ordered Sn₀.₂Ge₀.₂Si₀.₆ (Imm2) by WC (remark: doubtful: it includes the strain energy of another functional's geometry) => heat of formation 0.1 eV/atom
ZnGa₂S₄ (zinc gallium sulfide) (P3̄m1) by PET-OMat-S+D3(BJ) (machine-learned potential) => heat of formation -0.7 eV/atom
Hg₃Cd₃Se₅Te (C2/m) by HSE06 (remark: doubtful: it includes the strain energy of another functional's geometry) => heat of formation -0.3 eV/atom
BiTh (P6₃/mmc) by HSE06 => heat of formation -0.7 eV/atom
Sn₅Si₄C (Imm2) by r²SCAN => heat of formation 0.5 eV/atom
CaRuPtSi2 (I-4m2) by r2SCAN+rVV10 => heat of formation -0.9 eV/atom
Ti2InN (P63/mmc) by RPA@r2SCAN (remark: doubtful: it includes the strain energy of another functional's geometry) => heat of formation -1.1 eV/atom
Co₂Ag₅S₄Br (Imm2) by PET-OMat-S (machine-learned potential) (remark: doubtful: it relaxed to a cell whose proportions differ from the given one's by over 8%) => heat of formation -0.1 eV/atom
GaNi₃C (Pm3̄m) by r2SCAN+rVV10 => heat of formation -0.1 eV/atom
InIrPdCa₂ (Pmmn), Pmmn order with 0% unlike pairs by r²SCAN => heat of formation -0.7 eV/atom
GaAu₂ (Fm3̄m) by PET-OMat-S (machine-learned potential) => heat of formation -0.1 eV/atom
Ti₃TaO₈ (R3̄) by HSE06 => heat of formation -2.9 eV/atom
RuFe3Cd4 (P4/mmm) by HSE06 (remark: doubtful: the cell isn't fully relaxed) => heat of formation 0.3 eV/atom
CsAsCl6 (R-3m) by r²SCAN => heat of formation -1.1 eV/atom
HgLi₂Br₄ (Aem2) by PET-OMAD-S (machine-learned potential) => heat of formation -1.2 eV/atom
TaV₂MgO₆ (R3) by r2SCAN-L (remark: doubtful: it includes the strain energy of another functional's geometry) => heat of formation -2.7 eV/atom
TaTi₂SiGe₅ (C2) by r²SCAN => heat of formation -0.4 eV/atom
InCoZrMg (F4̄3m) by r²SCAN => heat of formation -0.1 eV/atom
CoRuSc₄ (P4/mmm) by optPBE-vdW => heat of formation -0.4 eV/atom
Hf3Ta2N5 (C2/m) by PBEsol => heat of formation -1.6 eV/atom
C₁₀H₅ClSe₃ (P1̄) by BEEF-vdW (remark: doubtful: it includes the strain energy of another functional's geometry) => heat of formation 0.1 eV/atom
Cu₂Lu₂S₅ (P4₂/m) by r²SCAN => heat of formation -1.2 eV/atom
Zn₄BeSe₃Te₂ (Imm2) by r²SCAN => heat of formation -0.7 eV/atom
CsCl-type calcium monotelluride by LDA => heat of formation -1.4 eV/atom [experiment: CaTe (B1, Fm-3m): formation enthalpy -1.366 eV/atom (298.15 K)]